DFT results

reconstructed F-terminated a-SiO<sub>2</sub> surface, one impact of a neutral 25 eV Ar atom, incidence normal to the surface, impact site 0.1 Å from the uppermost Si atom, passing 0.89 Å from F sitting 0.8 Å above the top and 0.10 Å from Si sitting 0.4 Å below the top, target at 0 K | PBEsol on r2SCAN geometries (remark: not checked against measurements; one trajectory, not a mean; a learned potential made the glass) | residual energy change ΔE (relaxed slab and departed species at rest minus unperturbed slab and free projectile): 3.05 eV
pristine Si(100) in the p(2×2) asymmetric-dimer structure, one impact of a neutral 25 eV Ar atom, incident at 30° from the normal, on a line that passes 0.69 Å from Si at the top and 1.27 Å from Si 1.4 Å below the top, slab at 0 K | r2SCAN+rVV10 on r2SCAN geometries (remark: not checked against measurements; not converged with the k-mesh; one trajectory, not a mean) | residual energy change ΔE (relaxed slab and departed species at rest minus unperturbed slab and free projectile): 3.01 eV